DFT results

adsorbed CH3N(CH)CH2CN(CH)CH3 on Al/Co-terminated CoAl(110)
functional: rev-vdW-DF2
adsorbate net charge from Bader charge analysis: -1.42 e
adsorption-induced work function shift Δφ for a surface area of 0.91 nm² per adsorbate: -1.70 eV
highest harmonic wavenumber of the adsorbate: 3054 1/cm

CH2C(CH)O adsorbed on the (111) facet of NiSi2 with Si as the terminating layer
functional: rev-vdW-DF2
adsorbate net charge from Bader charge analysis: -2.02 e
adsorption-induced work function shift Δφ for a surface area of 1.15 nm² per adsorbate: -0.22 eV
highest harmonic wavenumber of the adsorbate: 3048 1/cm

NMe3 adsorbed on α-quartz SiO2(0001) with 9.7 geminal silanols per nm², molecularly adsorbed at 0.70 per nm²
functional: r2SCAN+rVV10
Q_Bader(adsorbate), net: 0.14 e
adsorbate-induced shift of the vacuum level: -0.81 eV

HCl adsorbed on Rh(111) precovered with 4.0 Cl per nm², 1.01 nm² cell
functional: rev-vdW-DF2
remark: an adsorbed state may be short-lived
adsorbate net charge from Bader charge analysis: 0.06 e
work function shift upon adsorption: -0.21 eV
highest harmonic wavenumber of the adsorbate: 2636 1/cm